Si dangling bond (backed by one Ge, one O and one Si) with added NH2 near the interface of HfO2/SiO2 on Si0.75Ge0.25(001) strained to Si, 0.6 Å below interface 1 on the Si₀.₇₅Ge₀.₂₅ side, top SiO₂/Si₀.₇₅Ge₀.₂₅(001) interface
functional: DFT (r2SCAN)
remark: one site in one model; the site was built around H, so may be tight; a lower structure may be missing; not checked against measurements
E_bind (>0 = bound) relative to free NH₂•, charge 0 before and after: 3.94 eV
binding energy (positive if bound) relative to a free NH2 radical (Fermi level at the VBM of Si0.75Ge0.25): 3.94 eV
binding energy (positive if bound) relative to a free NH2 radical (Fermi level at mid-gap of Si0.75Ge0.25): 3.94 eV
binding energy (positive if bound) relative to a free NH2 radical (Fermi level at the CBM of Si0.75Ge0.25): 3.94 eV